Simulation summary

polar dissociation of an isolated IrH(CO)₂ molecule to Ir(CO)₂⁺ and H⁻ by electron impact / r2SCAN-D4//ωB97X-D3(BJ) (remark: not checked against measurements; a ground state's spin is unsure) / thermochemical threshold at 0 K 10.74 eV
La₂O₃(0001) (hexagonal, hydroxylated, 10.0 OH/nm²), C atom (in C9H17N2Zr; bonded to H, 2 C and Zr; one of 5 alike) of the adsorbed product of the step O-H* + ZrCp(NMe2)3 → O-Zr(C5H5)(NMe2)2* + HNMe2, coverage 0.83 per nm² / r2SCAN on r2SCAN+rVV10 geometries (remark: one of several forms of this termination; the surface is metastable, as it has a lower form; the product may have lower forms; a little less sure, as it converged slowly) / Bader charge on C in the core-hole state, including the charge of the hole -1.27 e / adsorbate Bader electron gain in the core-hole state (overstates charge transfer) 0.16
amorphous multicomponent oxide with In, Ga and Zn cations in a mole ratio of 1:1:2, O atom (bonded to 1 In and 3 Zn; 3.71 Å from the defect) at an O vacancy holding one H (charge -1; as H on metal; the missing O was bonded to 1 In, 1 Ga and 2 Zn; nearest metals Zn at 2.0 Å, Ga at 2.0 Å, In at 2.1 Å, Zn at 2.3 Å and Zn at 3.4 Å) / DFT (r2SCAN) (remark: not checked against measurements; a learned potential made the glass; it may ionize in a larger cell; metals trap two of the electrons, and in HSE06 such forms are almost never as stable as charge +1; without the cell's charged background, about 0.2 eV higher per unit of positive charge; with the core hole its sign may differ) / initial-state oxygen 1s core-electron binding energy minus its mean value in the film without defects -0.65 eV / initial-state contribution to the O 1s binding energy shift, referenced to the same atom with no defect present -0.36 eV
fluorine substituting for oxygen in amorphous InGaZnO₄ generated with a cooling rate of 3 K/ps, at an O site originally bonded to Zn at 1.97 Å, In at 2.10 Å, In at 2.27 Å, In at 2.45 Å / DFT (r2SCAN) (remark: a learned potential made the glass; not checked against measurements; one site in one model) / reaction energy Er for occupying the vacant O site from ½F₂ (charge state going from 0 to +1, electron chemical potential at the CBM, negative if downhill) -5.08 eV / reaction energy Er for occupying the vacant O site from ½F₂ (charge state going from +2 to +1, electron chemical potential at the CBM, negative if downhill) -4.64 eV
otherwise H-covered Si(001)-2×1, reaction C2H2(g) → C2H2* (addition to dangling bonds; one C atom bonds to each site) at the two atoms of one dimer (bare Ge and bare Ge), 2.36 nm² cell / transition-state theory on r2SCAN+rVV10 (remark: this method missed its lab check on barriers) / lg(r/s⁻¹) per free surface site, gas → TS, 1 Torr, 400 °C 4.7 / lg(r/s⁻¹) per free surface site, gas → TS, 1 Torr, 600 °C 4.3 / lg(r/s⁻¹) per free surface site, gas → TS, 1 Torr, 800 °C 4.1 / lg(r/s⁻¹) per free surface site, gas → TS, 1 Torr, 1000 °C 4.0 / log10(k/s⁻¹) from the adsorbed state at 400 °C 10.5 / log10(k/s⁻¹) from the adsorbed state at 600 °C 10.8
a-SiO₂ slab with 4.1 surface OH per nm², reaction O-H* + Ru(tmm)(CO)3 → O-Ru(CO)3(tmm·H)* (Ru(tmm)(CO)3 = tricarbonyl(trimethylenemethane)ruthenium) at a full inhibitor layer of (dimethylamino)trimethylsilane (bound by SiMe3(NMe2) + H* → SiC3H9* + C2H7N; 2.8 per nm²), less one molecule per cell,, 1.45 nm² cell / r2SCAN+rVV10 (remark: not checked against measurements; one patch of a glass that a learned potential made; the slab has a lower form) / ETS relative to the separated reactants 1.04 eV / surface reaction barrier starting from the adsorbed state 1.70 eV / TS energy on the inhibited surface relative to that on the uninhibited surface, each at its best site 0.87 eV / reaction energy from the separated reactants to the adsorbed products -0.21 eV
cubic C (carbon) [Fd-3m, No. 227], Mo on a lattice site, neutral, 2 unpaired electrons, 1e20 defects/cm³ / r2SCAN + T-matrix and Boltzmann transport (remark: this method missed its lab check; leaves out scattering by the defect's spin or reorientation) / κL at 200 K 657 W/m-K / κL at 400 K 435 W/m-K / κL at 600 K 392 W/m-K
parallel bilayer of PtSe2 sliding from AbC AbC to AbC BcA stacking, sites lettered from the bottom, anions in capitals / optB86b-vdW (remark: not checked against measurements; sensitive to the choice of valence shells) / interlayer binding energy (in AbC AbC stacking) 25.96 meV/Å² / sliding barrier (out of AbC AbC stacking) 59.93 meV per unit cell / sliding barrier per area (out of AbC AbC stacking) 5.029 meV/Å² / sliding barrier (out of AbC BcA stacking) 7.92 meV per unit cell / peak interlayer shear stress (out of AbC AbC stacking) 1133 MPa